HSE06 hybrid DFT predicts that an Au_i center in monoclinic HfO2 in P21/c, No. 14 (overall spin moment 1 μB when the defect charge is 0, 0 μB when it is -1) (remark: one charge is never the lowest (negative U); one vibration describes it poorly; such values missed their lab check) has a Huang–Rhys factor S for relaxation in charge state 0 from the geometry of charge state -1 of 67, an energy of the effective phonon mode at charge 0, 1D configuration coordinate for the 0/-1 transition of 21 meV, a Huang–Rhys factor S for relaxation in charge state -1 from the geometry of charge state 0 of 49, an energy of the effective phonon mode at charge -1, 1D configuration coordinate for the 0/-1 transition of 20 meV and a PL FWHM (0 K, electron capture, initial charge 0) of 0.39 eV.

r2SCAN+rVV10//rev-vdW-DF2 gives CHCHCCH* → CHCHC* + CH* on the Ni/Si-terminated NiSi(010) surface (b < a < c) (remark: not checked against measurements) a reaction energy with each species adsorbed separately of -0.18 eV.

r2SCAN ΔSCF predicts that an O atom (neighbours Ga at 1.81 Å (which has 4 O), Zn at 1.89 Å (4 O), Zn at 1.93 Å (4 O)) in amorphous InGaZnO4 of low density (4.75 g/cm³) (defect-free, quenched sample 8) (remark: not checked against measurements; a learned potential made the glass) has an O 1s core-level binding energy shift relative to the O average in the defect-free film of -0.44 eV.

PBEsol + defect scattering theory predicts that YAl2 in Fd-3m, No. 227 (remark: not checked against measurements) has a ρ_0 per at.% excess Al (dilute limit, Al_Y antisites) of 32.4 μΩ cm.